Crystal	Symmetry	Functional	Remark	Mixing energy relative to Bi2AlGaO6 and Y2AlGaO6 in the R3 structure [meV per atom]
AlBiGaO6Y	R3	PBE	doubtful: it includes the strain energy of another functional's geometry	11.85